{"formula": "cubic perovskite BaMoO₃", "xc": "WC", "lowest optical phonon frequency at Γ (imaginary shown as negative) [cm-1]": 144.2}
{"formula": "RbKPdC2", "sg": "P3m1", "xc": "MACE-MPA-0 (machine-learned potential)", "lowest optical phonon frequency at Γ (imaginary shown as negative) [cm-1]": 54.40}
{"formula": "Nb₄W", "sg": "I4/m", "xc": "DFT (r2SCAN)", "lowest optical phonon frequency at Γ (imaginary shown as negative) [cm-1]": 145.3}
{"formula": "Pb₄SSeTe₂", "sg": "P3m1", "xc": "DFT (PBEsol)", "lowest optical phonon frequency at Γ (imaginary shown as negative) [cm-1]": 21.85}
{"formula": "MgPd₅", "sg": "Cmmm", "case": "under 1.5 GPa pressure", "xc": "DFT (r2SCAN)", "lowest optical phonon frequency at Γ (imaginary shown as negative) [cm-1]": 118.1}
{"formula": "LiZrSe2", "sg": "P-3m1", "case": "+0.75% uniaxial strain along [0001]", "xc": "DFT (PBEsol)", "lowest optical phonon frequency at Γ (imaginary shown as negative) [cm-1]": 144.4}
{"formula": "Ga2GeS", "sg": "R-3m", "case": "on the lattice of Sc2GeS", "xc": "DFT (r2SCAN)", "lowest optical phonon frequency at Γ (imaginary shown as negative) [cm-1]": -85.34}
{"formula": "KCd₂InSe₄", "sg": "I4̄2m", "case": "biaxially strained by +3% in the (001) plane, cell otherwise fixed", "xc": "DFT (PBEsol)", "remark": "doubtful: it relaxed to a cell whose proportions differ from the given one's by over 8%", "lowest optical phonon frequency at Γ (imaginary shown as negative) [cm-1]": 42.79}